First-principles data

According to r2SCAN, an O atom (bonded to 2 Ga and 1 Zn; 3.55 Å from the defect) at an O vacancy holding one H (charge -1; as H on metal; the missing O was bonded to 2 In, 1 Ga and 1 Zn; nearest metals Zn at 1.6 Å, In at 2.0 Å, In at 2.7 Å, Ga at 3.3 Å and Zn at 3.4 Å) in low-density non-crystalline InGaZnO<sub>4</sub> (mass density 5.53 g/cm³) (remark: such values missed their lab check; a learned potential made the glass; metals trap two of the electrons, and in HSE06 such forms are almost never as stable as charge +1; includes a lasting rearrangement of the glass) has a ¹⁷O quadrupolar coupling constant C_Q of 5.94 MHz and an electric field gradient asymmetry parameter of 0.34.